B$_4$NP$_2$As in Pm, no. 6
functional: DFT (LDA)
theoretical band gap E$_g$: 0.20 eV

AgSbH$_6$ in P4/mmm, no. 123, P4/mmm ordering, 33% unlike pairs
functional: DFT-r2SCAN
theoretical band gap E$_g$: 0.00 eV